First-principles data

Task: estimate the r²SCAN+rVV10 result for SnPdTe<sub>2</sub> (No. 122).
Answer: formation energy from the elements -0.17 eV per atom

Task: estimate the PBEsol result for the (210) surface of ScIr2Al (Fm-3m).
Answer: work function Φ 3.97 eV

Task: estimate the Boltzmann equation in the hybrid HSE06 result for In<sub>2</sub>Lu<sub>2</sub>Ba<sub>3</sub>O<sub>9</sub> (No. 146) (temperature: 300).
Answer: direction-averaged lattice thermal conductivity κ<sub>lat</sub> at room temperature from the HSE06 phonon BTE 1.85 W/mK, κ<sub>L</sub> along the lowest-κ direction at room temperature (HSE06, BTE) 1.66 W/mK, lattice thermal conductivity anisotropy ratio κ<sub>max</sub>/κ<sub>min</sub> at room temperature (BTE, HSE06) 1.18, mean phonon Γ/ω (HSE06, 300 K) 5.4 % and relative coherence contribution to the lattice thermal conductivity at room temperature (HSE06) 28 %

Q: What does r2SCAN give for the (11-3) surface of Ca3WO6 (P21/c)?
A: The surface energy is 1.18 J/m².

Q: What does r²SCAN+rVV10 give for BiIO<sub>7</sub>S (No. 14)?
A: The volume is 13.1 Å^3/atom.

Task: estimate the r²SCAN+rVV10 result for Be<sub>2</sub>ZnSe<sub>3</sub> (No. 44).
Answer: volume 18.7 Å^3/atom

Task: estimate the r2SCAN result for LaZnSi (P-6m2) (spin-orbit: if heavy).
Answer: phonon-limited resistivity at room temperature along the most conductive direction (r2SCAN, with any spin-orbit correction) 51.26 μΩ-cm, maximum-to-minimum directional resistivity ratio from r2SCAN with any spin-orbit coupling correction 2.13, phonon-limited resistivity at 77 K from the Ziman formula (r2SCAN, including any spin-orbit correction) 11.73 μΩ-cm, d ln ρ<sub>e</sub>-ph/dT at room temperature (r2SCAN, SOC-corrected where applicable) 0.353 % per K, electron Drude lifetime τ<sub>D</sub> at room temperature from r2SCAN, with spin–orbit correction if any 6.7 fs and Drude plasma energy at the r2SCAN level, with any correction for the spin-orbit interaction 3.43 eV

Task: estimate the r²SCAN, from the optical spectrum result for Pt<sub>3</sub>Mg<sub>3</sub>Ge<sub>4</sub> (No. 229).
Answer: conduction-electron plasma energy 3.31 eV

Q: What does the Bethe-Salpeter equation for an X-ray absorption spectrum (on r²SCAN's bands) give for SiS<sub>2</sub>F<sub>12</sub> (No. 58)?
A: The σ<sub>abs</sub> at the first S K-edge XAS peak (BSE) is 1.50 Mb.

Q: What does r2SCAN give for Al<sub>8</sub>Bi<sub>3</sub>La<sub>5</sub>O<sub>24</sub> (No. 146) (remark: with spin-orbit coupling)?
A: The decomposition energy ΔE<sub>d</sub> (compound minus competing phases) is 32 meV per atom.

Task: estimate the r2SCAN result for TlYS2 (P-3m1).
Answer: calculated lowest direct bandgap 2.56 eV

Q: What does r2SCAN give for Mg2ZnO3 (I4/mmm)?
A: The formation energy from the elements is -2.50 eV per atom.